Compound & Space group & System & Theory & Remark & Result \\
\hline
2H-WSe2 & P63/mmc & interstitial N & DD-RSH-CAM & a lower state may be missing; this method missed its lab check on levels & ZPL of the conduction-band-to-defect transition (initial charge state 0) 0.79 eV; reorganisation energy λ for electron capture by a centre of charge 0 0.10 eV; mean phonon energy ħω for electron capture at q = 0 30 meV; lower bound on the Huang–Rhys factor S for electron capture in charge state 0 3.3; classical energy barrier to non-radiative electron capture by the defect in charge state 0 1.25 eV; vertical emission energy for radiative electron capture by the 0 state 0.70 eV \\
Al$_7$InN$_8$ & Cm, #8 & Bi incorporated on the Al sublattice, ordered-alloy cell, site 2a, N coordination number 4, mean interatomic distance to these N atoms 1.91 Å & DD-RSH-CAM & - & ZPL (h⁺ capture at q = 0) 2.87 eV; structural relaxation energy after a defect of charge 0 captures a hole 0.74 eV; average vibrational quantum for hole capture by a center of charge 0 66 meV; lower bound to the Huang-Rhys S factor for hole capture at a centre in charge state 0 11.3; classical barrier for nonradiative hole capture in charge state 0 1.52 eV; PL peak position for radiative hole capture by the 0 charge state 2.12 eV \\
HfO2 & P42/nmc & Mg on Hf's site & r2SCAN with HSE06 band edges & - & ZPL of the conduction-band-to-defect transition (initial charge state +2) 5.40 eV; reorganisation energy λ for electron capture by a centre of charge +2 4.04 eV; mean phonon energy ħω for electron capture at q = +2 54 meV; classical energy barrier to non-radiative electron capture by the defect in charge state +2 0.11 eV; spectral width of the emission at room temperature (e⁻ capture, initial q = +2) 1.25 eV \\
zinc-blende indium(III) phosphide & F-43m, cubic & palladium-on-indium substitution (Pd(In)) & HSE06 hybrid DFT & - & ZPL of the conduction-band-to-defect transition (initial charge state 0) 0.86 eV; reorganisation energy λ for electron capture by a centre of charge 0 0.15 eV; mean phonon energy ħω for electron capture at q = 0 31 meV; lower bound on the Huang–Rhys factor S for electron capture in charge state 0 4.7; classical energy barrier to non-radiative electron capture by the defect in charge state 0 0.87 eV; vertical emission energy for radiative electron capture by the 0 state 0.71 eV \\
hexagonal boron nitride & - & cerium-on-boron substitution (Ce(B)) & DD-RSH-CAM & not checked against measurements & ZPL of the conduction-band-to-defect transition (initial charge state +1) 4.04 eV; reorganisation energy λ for electron capture by a centre of charge +1 0.75 eV; mean phonon energy ħω for electron capture at q = +1 110 meV; lower bound on the Huang–Rhys factor S for electron capture in charge state +1 6.8; classical energy barrier to non-radiative electron capture by the defect in charge state +1 3.62 eV; vertical emission energy for radiative electron capture by the +1 state 3.29 eV \\
α-arsenic(III) selenide & - & tin-on-selenium substitution (Sn(Se)), 4e site, 2-fold As coordination, ⟨d⟩ = 2.41 Å & r2SCAN+rVV10 with HSE06 band edges & a charge may not be stable & ZPL of the conduction-band-to-defect transition (initial charge state +1) 1.25 eV; reorganisation energy λ for electron capture by a centre of charge +1 0.18 eV; mean phonon energy ħω for electron capture at q = +1 16 meV; lower bound on the Huang–Rhys factor S for electron capture in charge state +1 11.0; classical energy barrier to non-radiative electron capture by the defect in charge state +1 1.61 eV; spectral width of the emission at room temperature (e⁻ capture, initial q = +1) 0.23 eV \\
α-gallia & - & nitrogen in an interstitial position (N(i)) & DD-RSH-CAM & a lower state may be missing; this method missed its lab check on levels & ZPL (h⁺ capture at q = +2) 3.28 eV; structural relaxation energy after a defect of charge +2 captures a hole 2.71 eV \\
baddeleyite (zirconium oxide) & - & bismuth-on-zirconium substitution (Bi(Zr)) & r2SCAN with HSE06 band edges & this method missed its lab check on levels & ZPL of the conduction-band-to-defect transition (initial charge state +1) 3.20 eV; reorganisation energy λ for electron capture by a centre of charge +1 0.95 eV; mean phonon energy ħω for electron capture at q = +1 77 meV; lower bound on the Huang–Rhys factor S for electron capture in charge state +1 12.4; classical energy barrier to non-radiative electron capture by the defect in charge state +1 1.34 eV; spectral width of the emission at room temperature (e⁻ capture, initial q = +1) 0.67 eV \\
B-tantalum(V) oxide & C2/c, monoclinic & sodium-on-tantalum substitution (Na(Ta)) & DD-RSH-CAM & - & ZPL of the conduction-band-to-defect transition (initial charge state -3) 3.02 eV; reorganisation energy λ for electron capture by a centre of charge -3 2.15 eV; mean phonon energy ħω for electron capture at q = -3 62 meV; lower bound on the Huang–Rhys factor S for electron capture in charge state -3 34.7; classical energy barrier to non-radiative electron capture by the defect in charge state -3 0.09 eV \\
tetragonal rutile stannic oxide & - & cadmium-on-tin substitution (Cd(Sn)) & HSE06 hybrid DFT & - & ZPL of the conduction-band-to-defect transition (initial charge state -1) 1.57 eV; reorganisation energy λ for electron capture by a centre of charge -1 0.64 eV; mean phonon energy ħω for electron capture at q = -1 70 meV; lower bound on the Huang–Rhys factor S for electron capture in charge state -1 9.2; classical energy barrier to non-radiative electron capture by the defect in charge state -1 0.34 eV; vertical emission energy for radiative electron capture by the -1 state 0.93 eV \\
cristobalite-like germanium diselenide & I-42d, tetragonal & hafnium-on-germanium substitution (Hf(Ge)) & r2SCAN+rVV10 with HSE06 band edges & - & ZPL (h⁺ capture at q = -2) 1.53 eV; structural relaxation energy after a defect of charge -2 captures a hole 0.42 eV; average vibrational quantum for hole capture by a center of charge -2 19 meV; lower bound to the Huang-Rhys S factor for hole capture at a centre in charge state -2 22.8; classical barrier for nonradiative hole capture in charge state -2 0.73 eV; 300 K emission peak width (FWHM) for capture of a VBM hole by the -2 charge state 0.36 eV \\
Y3Al5O12 garnet & - & tantalum-on-aluminum substitution (Ta(Al)), at the 16a Wyckoff position with 6 O nearest neighbours, average distance 1.92 Å & r2SCAN with HSE06 band edges & - & ZPL (h⁺ capture at q = +1) 4.71 eV; structural relaxation energy after a defect of charge +1 captures a hole 1.24 eV; average vibrational quantum for hole capture by a center of charge +1 84 meV; lower bound to the Huang-Rhys S factor for hole capture at a centre in charge state +1 14.7; classical barrier for nonradiative hole capture in charge state +1 2.43 eV; 300 K emission peak width (FWHM) for capture of a VBM hole by the +1 charge state 0.79 eV \\